[HSE06] elpasolite Cs₂KCuF₆, -2.4% biaxial (111) strain at constant perpendicular cell length: lowest zone-centre optic mode frequency (negative when imaginary) = 68.22 1/cm
[PBEsol] HfGe₄SiN₈ (R3m, no. 160): bulk modulus B = 222 GPa
[PET-OMat-S (machine-learned potential)] MgWRh₂ (P4/mmm, no. 123): volume per atom = 15.1 Å³/atom
[LDA] AgSn₂ (R3̄m, no. 166) (remark: without LO-TO splitting): ω_max(Γ) = 130 1/cm
[PBEsol] Sc2InO (R-3m): elastic constant C13 = 60.49 GPa, elastic constant C33 = 210.0 GPa, elastic constant C44 = 71.68 GPa, directionally averaged bare plasma frequency = 3.883 eV, basal-plane Drude plasma energy ħω_p = 4.551 eV, unscreened plasma frequency along c = 1.954 eV
[PET-OMAD-S (machine-learned potential)] Y2W2S9 (P-1): volume per atom = 21.1 Å³/atom
[SG4] TaCu₃ (P4/mmm, no. 123): density of states within about 0.2 eV of the Fermi energy = 0.654 states/eV per atom, ⟨v_F⟩ = 4.801 10⁵ m/s
[MACE-MPA-0 (machine-learned potential)] CdSb₂ (I4₁22, no. 98), -1.5% equibiaxial strain in (110): E(ε) − E(0) = 2.945 meV atom⁻¹, average in-plane stress (tensile positive) = -0.952 GPa